Q: What does ωB97M-V with measured sublimation enthalpies give for the reaction Ni(dmap)2(g) + 2 Al(C2H5)3(g) → Ni(s) + 2 Al(C2H5)2(dmap)(g) + 2 C2H4(g) + H2(g) (dmap: 1-dimethylamino-2-propoxide) (remark: this method missed its lab check)?
A: The ΔH_298K for the reaction is -2.88 eV.

Q: What does CCSD(T) with measured sublimation enthalpies give for the reaction Cu(P(CH3)3)Cp(g) + 1/2 O2(g) + NH3(g) → Cu(s) + CpH(g) + P(CH3)3(g) + 1/2 N2(g) + H2O(g)?
A: The ΔH_298K for the reaction is -1.77 eV.

Task: estimate the ωB97M-V with measured sublimation enthalpies result for the reaction MoO2I2(g) → Mo(s) + I2(g) + O2(g) (remark: this method missed its lab check).
Answer: ΔH_298K for the reaction 3.91 eV

Task: estimate the CCSD(T) with measured sublimation enthalpies and rev-vdW-DF2's formation energy of the solid result for the reaction TiCpCl3(g) + 4 SiH2Cl2(g) → TiSi2(s) + CpH(g) + 2 SiCl2(g) + 7 HCl(g).
Answer: ΔH_298K for the reaction 8.57 eV